When Sc6Sb5Te [C2/m] is calculated with r2SCAN+rVV10, the shear modulus is 44 GPa and the Young's modulus is 110 GPa.
When NiAs-type AlP (10-12) [P63/mmc] is calculated with r2SCAN, the work function is 4.77 eV.
When Cs4Mg3Cl10 [Cmce] is calculated with r2SCAN+rVV10, the shear modulus is 11 GPa and the Young's modulus is 29 GPa.
We ran r2SCAN on Fe4Ir3 [C2/m] and found that its net magnetic moment μ is 2.05 Bohr magnetons per atom.
We ran r2SCAN on a dilute Zr impurity in Ti6C5 [C2/m] and found that its E_sol(Zr) is -0.49 eV, its zirconium solution energy E_sol at saturation is 0.52 eV and its Zr impurity relaxation volume Ω_rel is 5.8 Å^3.
When Mn6BP [C2] is calculated with r2SCAN, the ρ_calc is 6.65 g/cc, the decomposition energy (negative if stable) is 69 meV atom⁻¹, the cohesive energy is 3.87 eV atom⁻¹ and the Fermi-level density of states is 0.54 per eV per atom.
We ran evGW0 on SrAg2SiS4 [I222] and found that its calculated band gap is 2.02 eV. In experiments on SrAg2SiS4 (tetragonal, I-42m), the band gap is 2.08 eV.
When Y12Ni6Bi [Im-3] is calculated with r2SCAN, the shear modulus is 28 GPa and the Young's modulus is 73 GPa.
When NaMgAu5 [I-4m2] is calculated with r2SCAN, the average volume per atom is 18.9 Å³/atom.
When β-Li3AsO4 is calculated with HSE06, the calculated lowest direct bandgap is 6.60 eV and the calculated Eg (with SOC) is 6.47 eV.
We ran r2SCAN+rVV10 on Fe8Co [I4/mmm] and found that its average volume per atom is 11.5 Å³/atom.
When Eu3Ge5 [Cmcm] is calculated with r2SCAN, the formation energy is -0.68 eV atom⁻¹.